Simulation summary

Task: estimate the r2SCAN+U result for NiPt(BO3)2 in R-3.
Answer: electrons per atom (filled shells, Ni 3d) 8.2, band centre from the valence band top (filled shells, Ni 3d) -2.77 eV, electrons per atom (filled shells, Pt 5d) 7.7, band centre from the valence band top (filled shells, Pt 5d) -3.52 eV, electrons per atom (filled shells, B 2p) 1.0 and band centre from the valence band top (filled shells, B 2p) -5.58 eV

Task: estimate the r2SCAN+rVV10 result for cesium protactinium uranium arsenide (Cs3Pa2UAs6) in C2/m.
Answer: electrons per atom (filled shells, U 5f) 2.8, band centre from the valence band top (filled shells, U 5f) -0.46 eV, electrons per atom (filled shells, As 4s) 1.5, band centre from the valence band top (filled shells, As 4s) -9.30 eV, electrons per atom (filled shells, As 4p) 3.7 and band centre from the valence band top (filled shells, As 4p) -1.29 eV

Q: What does r2SCAN+U give for KMnCl3·2H2O in P-1?
A: The electrons per atom (filled shells, K 3p) is 6.0, the band centre from the valence band top (filled shells, K 3p) is -12.20 eV, the electrons per atom (filled shells, Mn 3d) is 5.2, the band centre from the valence band top (filled shells, Mn 3d) is -2.45 eV, the electrons per atom (filled shells, O 2p) is 5.0 and the band centre from the valence band top (filled shells, O 2p) is -5.25 eV.

Task: estimate the r²SCAN result for the La-Pd-Al compound LaPdAl3 in I-4m2.
Answer: electrons per atom (filled shells, Al 3p) 2.2 and band centre from the Fermi level (filled shells, Al 3p) -2.74 eV

Q: What does r²SCAN give for Ti5Zn6In in Immm?
A: The electrons per atom (filled shells, In 5p) is 3.1 and the band centre from the Fermi level (filled shells, In 5p) is -3.63 eV.

Q: What does r2SCAN+U give for gillespite-type CaCrSi4O10?
A: The electrons per atom (filled shells, Cr 3d) is 4.4, the band centre from the valence band top (filled shells, Cr 3d) is -0.76 eV, the electrons per atom (filled shells, Si 3p) is 0.9, the band centre from the valence band top (filled shells, Si 3p) is -6.78 eV, the electrons per atom (filled shells, O 2p) is 5.2 and the band centre from the valence band top (filled shells, O 2p) is -4.78 eV.

Q: What does r²SCAN give for Pd4GeSi3 in Pm?
A: The electrons per atom (filled shells, Pd 4d) is 9.2, the band centre from the Fermi level (filled shells, Pd 4d) is -4.49 eV, the electrons per atom (filled shells, Ge 4s) is 1.5, the band centre from the Fermi level (filled shells, Ge 4s) is -9.12 eV, the electrons per atom (filled shells, Ge 4p) is 2.7 and the band centre from the Fermi level (filled shells, Ge 4p) is -4.23 eV.

Task: estimate the r2SCAN+rVV10 result for potassium lithium vanadium sulfide (KLi2VS4) in Ama2.
Answer: electrons per atom (filled shells, K 3p) 6.0, band centre from the valence band top (filled shells, K 3p) -13.22 eV, electrons per atom (filled shells, V 3d) 3.8, band centre from the valence band top (filled shells, V 3d) -2.48 eV, electrons per atom (filled shells, S 3p) 4.8 and band centre from the valence band top (filled shells, S 3p) -1.97 eV